monoclinic zirconia (space group P2_1/c), silicon replacing zirconium next to chlorine replacing oxygen, charge 0, spin 1/2, on the O site with 3 Zr at a mean 2.09 Å, about C1 symmetry, nucleus: Cl with 1 Si at 2.35 Å, 2 Zr at 2.54 Å and 1 O at 2.70 Å, part of the defect, 2.54 Å from the atom with the most spin | PBEsol on HSE06 geometries (remark: this charge is never the stable one; the isotropic part lacks core polarization; in a test radical the isotropic part was over 25% off the all-electron value) | isotropic ³⁵Cl hyperfine coupling a 0.02 MHz | axial ³⁵Cl hyperfine coupling b (A∥ = a + 2b) 0.61 MHz
α-Al2O3 (space group R-3c), Cl on O's site next to Hf on Al's site, charge +1, spin 1/2, about C1 symmetry, nucleus: Cl with 3 Al at 2.13 to 2.27 Å and 1 Hf at 2.37 Å, part of the defect, 2.37 Å from the atom with the most spin | HSE06 hybrid DFT (remark: the isotropic part lacks core polarization; in a test radical the isotropic part was over 25% off the all-electron value) | isotropic ³⁵Cl hyperfine coupling a -1.00 MHz | axial ³⁵Cl hyperfine coupling b (A∥ = a + 2b) 1.37 MHz